{"compound": "the intermediate in the aqueous cleavage of the In-N bond of InCl2(H2O)-NHIn(OH)2(H2O) (a cluster model of InN) by H2O2 (keeping its O-O bond)", "system": "3 further explicit waters, etchant at 1 mol/L, a path on which the metal first binds the new group; at this point: with the bond whole and a new group other than water on the metal", "method": "ωB97M-V/SMD//B3LYP-D4", "Wiberg bond order (WBO) of the indium–nitrogen bond to the leaving group": 0.43, "IAO-derived charge of the indium center [e]": 1.28, "intrinsic atomic orbital (IAO) charge of the departing nitrogen [e]": -1.00}